First-principles data

With r2SCAN, we obtain for a stack of SiO2 on Si(001) (model 3) (interface 2) (remark: one small model of the interface; the same calculation in HSE06 missed its lab check) a valence band offset (VBM of Si less that of amorphous SiO2) of 3.55 eV and a conduction band offset (CBM of amorphous SiO2 less that of Si) of 2.06 eV.